Simulation summary

According to PBEsol, a (11-20) slab of InNaSe2 (R-3m, No. 166) (7.9 Å film) has an ionization potential of 5.46 eV. At the r2SCAN+rVV10 level, an O atom occupying a Cl lattice site (site 2 of 4) in AlCl4Ga (P21/c, No. 14) (1 in 16) (remark: doubtful: the result may have an error that comes from the set-up or the analysis) shows a largest spin moment on one atom of 0.205 μB. At the HISS level, the (11-20) surface of CdGa2HfO6 (P-3m1) (5.1 Å film) shows a calculated band gap of 4.39 eV. According to r2SCAN+D3(BJ)-ATM, a two-dimensional structure of Hf3S4SeTe (Cm, No. 8) (1 layer) has an electron affinity of 4.87 eV. According to PBEsol, C3Si2Ti (P3m1, No. 156) has a lowest optical phonon at the zone centre (negative if imaginary) of 128.5 cm⁻¹. According to PET-MAD-S 1.6 (machine-learned potential), In5Pt (I4/mcm, No. 140) has a lowest optical phonon at the zone centre (negative if imaginary) of 33.22 cm⁻¹. According to LDA, H6KMnNa (F-43m, No. 216) has a net magnetic moment of 0.33 μB per atom. According to r2SCAN+rVV10, the (110) surface of Ti3Ni2 (P4/mmm) (4.2 Å film) has a work function of 4.08 eV. At the PBEsol0 level, MgCo2V2O8 (C2/m) shows a calculated widest gap near the Fermi level of 3.765 eV, a calculated gap between filled and empty levels of 3.765 eV and a largest spin moment on one atom of 2.699 μB. According to HSE06, Ga3GeLa3 (Imm2, No. 44) has a density of states within about 0.2 eV of the Fermi level of 0.523 states/eV per atom. At the HSE06 level, a Lu atom occupying a La lattice site in AlLa3S7Zn (P63, No. 173) (1 in 12) (remark: doubtful: the cell isn't fully relaxed) shows a substitution energy of 1.01 eV. At the PBEsol level, a neutral Co-on-Cu antisite in CoCu2Zr (I4/mmm, No. 139) (36-atom cell) shows a density of states within about 0.4 eV of the Fermi level of 0.381 states/eV per atom.